We ran DFT-r2SCAN on tetragonal MnCr₂GeN (space group I4/mcm) and found that its average Cr Bader charge is 0.85 e, its average Mn Bader charge is 0.85 e, its average Ge Bader charge is -0.90 e and its average N Bader charge is -1.65 e.
We ran r2SCAN+U+rVV10 shifted to the HSE06 gap on CsRb2CoCl5 (space group I4/mcm) and found that its n_∞ is 1.64, its ε_inf is 2.68, its optical constant n at 589 nm is 1.66, its birefringence in the long-wavelength limit is 0.010, its birefringence (λ = 589 nm) is 0.011 and its V-number is 46.
We ran r2SCAN with spin–orbit coupling on monoclinic TlCdO₅P (space group C2/c) and found that its valence-band spin splitting Δ_v is 0.00 meV, its valence-band spin-splitting coefficient α is 0.00 eV Å, its CB spin splitting is 0.00 meV and its conduction-band spin-splitting coefficient α is 0.00 eV Å.
When the 99Ru Mössbauer spectrum of La2Ru2Al (space group Cmce) is calculated with DFT-r2SCAN, the Ru isomer shift relative to Ru metal is -0.11 mm/s, the quadrupolar coupling constant at the Ru nucleus is -1.26 mm/s, the electric field gradient V_zz at Ru is -16.2 ×10²¹ V/m² and the ruthenium electric field gradient (EFG) asymmetry parameter is 0.55.
We ran DFT-r2SCAN on Mg4P6N12Se (space group I-43m) and found that its average Bader volume per Mg atom is 5.6 Å^3, its average Bader volume per P atom is 3.4 Å^3, its average Bader volume per N atom is 16.8 Å^3 and its average Bader volume per Se atom is 45.1 Å^3.
We ran r2SCAN+U shifted to the HSE06 gap on rhombohedral ThCoF₆ (space group R-3) and found that its optical absorption edge at 1 μm⁻¹ (direct transitions only) is 6.27 eV, its calculated absorption onset relative to the band gap is 1.08 eV, its optical absorption edge at 10 μm⁻¹ (direct transitions only) is 7.28 eV, its α_dir(589 nm) is 0.00 per μm and its ideal solar cell efficiency η (thickness L = 0.5 μm, direct absorption) is 0.0 %.
When triclinic CrAg₂F₈ (space group P-1) is calculated with r2SCAN shifted to the HSE06 gap, the n_∞ is 2.72, the ε_inf is 7.39, the optical constant n at 589 nm is 4.77, the birefringence in the long-wavelength limit is 1.366, the birefringence (λ = 589 nm) is 3.506 and the optical absorption edge at 1 μm⁻¹ (direct transitions only) is 1.94 eV.
We ran DFT-r2SCAN on β-Ir₂CeSi₂ and found that its d_NN(Ir–Si) is 2.40 Å and its d_NN(Ce–Ir) is 3.15 Å.
We ran r2SCAN+U+rVV10 on triclinic TiTl₂KCl₆ (space group P-1) and found that its energy above the convex hull is 15 meV/atom, its density is 4.13 g cm⁻³ and its DFT+SOC formation energy is -1.652 eV/atom.
When monoclinic CdEuSrO₂Cl₂ (space group Cm) is calculated with DFT-r2SCAN, the magnetization is 0.54 T and the spin polarization at E_F is 84 %.
We ran DFT-r2SCAN on Y2SnS (space group R3m) and found that its Im ε_inter at ħω = 0.5 eV is 35, its Im ε_inter at ħω = 0.75 eV is 21, its Im ε_inter at ħω = 1 eV is 22, its Im ε_inter at ħω = 1.25 eV is 26, its Im ε_inter at ħω = 1.5 eV is 21 and its Im ε_inter at ħω = 2 eV is 18.
When Ba2CdO2I2 (space group C2/m) is calculated with r2SCAN+rVV10 shifted to the HSE06 gap, the optical absorption edge at 1 μm⁻¹ (direct transitions only) is 4.61 eV, the calculated absorption onset relative to the band gap is 0.18 eV, the optical absorption edge at 10 μm⁻¹ (direct transitions only) is 4.97 eV, the α_dir(589 nm) is 0.00 per μm and the ideal solar cell efficiency η (thickness L = 0.5 μm, direct absorption) is 0.0 %.
We ran r2SCAN+rVV10 on triclinic C₁₀H₂₂Cl₂N₂O₄ (space group P-1) and found that its C24 is 2.2 GPa, its C25 is -1.1 GPa, its C26 is -2.0 GPa, its C34 is 3.2 GPa, its C35 is -7.1 GPa and its C36 is -2.1 GPa.
When monoclinic Mn₄Bi₃LaO₁₂ (space group Pm) is calculated with r2SCAN+U, the electron m* (∥ b) is 0.49 m₀, the effective mass m_n* for electrons 19° away from [101] is 3.1 m₀ and the effective mass m_n* for electrons 23° away from the a axis is 4.4 m₀.
When CaCrP4O12 (space group C2/c) is calculated with r2SCAN+U, the shear modulus is 22.6 GPa, the tensile modulus is 57.8 GPa, the ν is 0.28, the density is 2.84 g cm⁻³, the bulk modulus under hydrostatic loading is 40.5 GPa and the universal elastic anisotropy index is 2.1.
When triclinic TaTe₄I (space group P-1) is calculated with r2SCAN+rVV10, the V/N is 32.7 Å³/atom.
When monoclinic ZnNi₈Si₂ (space group C2/m) is calculated with DFT-r2SCAN, the real part of the dielectric function at 633 nm is -8.1 and the imaginary part of the dielectric constant at a wavelength of 633 nm is 16.
We ran r2SCAN+U on orthorhombic CoNiGeO₄ (space group Imma) and found that its V/N is 10.2 Å³/atom.
We ran DFT-HSE06 on RbMg4Sb2As (space group P4/mmm) and found that its calculated direct band gap is 1.44 eV, its calculated SOC-corrected band gap is 1.27 eV and its calculated smallest same-k valence-to-conduction gap with SOC is 1.27 eV.
When triclinic C₁₇H₁₄N₂O₄ (space group P-1) is calculated with r2SCAN+rVV10, the average C Bader charge is 0.24 e, the average H Bader charge is 0.17 e, the average O Bader charge is -1.10 e and the average N Bader charge is -1.02 e.
When orthorhombic CuRh₂Zr₃ (space group Cmmm) is calculated with DFT-r2SCAN, the V/N is 17.5 Å³/atom.
When hexagonal CeFrS₂ (space group P6₃/mmc) is calculated with r2SCAN+rVV10, the calculated VBM–CBM gap is 0.69 eV.
We ran DFT-HSE06 on CsRb2FeCl5 (space group I4/mcm) and found that its magnitude of the largest Fe magnetic moment within atomic spheres is 3.49 Bohr magnetons.
We ran DFT-r2SCAN on tetragonal SnIr₄SrP₂ (space group P4/mmm) and found that its reflectance at a wavelength of 450 nm is 45 %, its reflectance at a wavelength of 550 nm is 44 %, its reflectance at a wavelength of 633 nm is 44 % and its reflectance at a wavelength of 650 nm is 45 %.
We ran DFT-r2SCAN on hexagonal Al₃AuRhNiZr₃ (space group P-6) and found that its bulk modulus B is 150 GPa.
When hexagonal GaAgSc (space group P6₃/mmc) is calculated with DFT-r2SCAN, the V/N is 18.4 Å³/atom.
We ran DFT-r2SCAN on monoclinic Ga₃Ni₂Sr₂ (space group C2/m) and found that its abs. cross section per particle volume (small sphere in water, 400–700 nm) is 20 μm²/μm³ and its abs. cross section per particle volume (small sphere in water, 700–1350 nm) is 7.8 μm²/μm³.
We ran r2SCAN+U on monoclinic Fe₂LuO₄ (space group Pm) and found that its spacing between the uppermost valence band and the next one of like spin is 0.09 eV.
We ran DFT-r2SCAN on ZrPd6Ag (space group P4/mmm) and found that its nearest-neighbour Pd–Pd distance is 2.80 Å, its d_NN(Zr–Pd) is 2.80 Å and its d_NN(Pd–Ag) is 2.82 Å.
We ran DFT-r2SCAN on monoclinic Y₅Se₂S₅ (space group C2/m) and found that its n(Y 4d) per atom summed over filled states is 1.8, its n(Se 4p) per atom summed over filled states is 4.7, its Se 4p-band center vs. E_F (occupied states) is -3.72 eV, its n(S 3p) per atom summed over filled states is 4.8 and its S 3p-band center vs. E_F (occupied states) is -4.49 eV.
When Nd2Ni2Al (space group Immm) is calculated with DFT-r2SCAN, the resistivity–mean free path product along the worst axis is 16.7 ×10⁻¹⁶ Ω m².
When monoclinic NbAlCaO₅ (space group C2/c) is calculated with DFT-r2SCAN, the density is 3.96 g cm⁻³.